DFT results

compound  symmetry  case  theory  remark  result
KNa5Sb2O8  P2  -  PBEsol  -  cell volume per atom 13.0 Å³/atom
CaHgBi  F-43m  substitutional zinc on the mercury site (Zn_Hg), 1 in 8  PET-MAD-S 1.6 (machine-learned potential)  -  substitution energy E_sub 0.10 eV
ScInO3  R-3  neutral In vacancy, 40-atom cell  LDA  -  calculated maximum gap around the Fermi energy 2.887 eV; calculated occupied-unoccupied gap 0.162 eV
SnO2 (0001) surface  P3121  6.3 Å film  PBE  doubtful: it includes the strain energy of another functional's geometry  surface formation energy 1.00 J/m^2
GeSi2  P3m1  neutral antisite silicon on the germanium sublattice (Si_Ge) (site 2 of 4), 36-atom cell  LDA  -  calculated maximum gap around the Fermi energy 0.457 eV; calculated occupied-unoccupied gap 0.457 eV
Cs2TaCl6 (111) surface  Fm-3m  12.3 Å film  PBE  -  density of states N(E) averaged over approximately EF ± 0.2 eV 1.044 states/eV per atom
Al4B4N4As3P  P-6m2  -  mBJ  doubtful: the gap is so narrow that the bands may be inverted  reciprocal of the direction-averaged inverse hole effective mass 0.199 m₀
PbSnSSe (11-20) surface  R3m  8.4 Å film  r2SCAN  -  electron affinity 3.46 eV